| crystal | symmetry | system | method | remark | result |
|---|---|---|---|---|---|
| cubic SrTiO3 | Pm-3m | Ga on Sr's site | hybrid DFT (HSE06) | the host's gap is unsure; this method missed its lab check | E(+1/-1) - E_VBM 2.95 eV; E_CBM - E(+1/-1) 0.38 eV |
| gaseous Rh(PF3)4 | - | name: tetrakis(trifluorophosphine)rhodium | PBE0-D3(BJ)//ωB97X-D3(BJ) | not checked against measurements | vertical IP 8.12 eV; adiabatic ionisation potential (AIP) 6.89 eV; vertical first electron affinity 2.74 eV; adiabatic electron affinity EA_ad 3.78 eV; anion VDE 4.79 eV |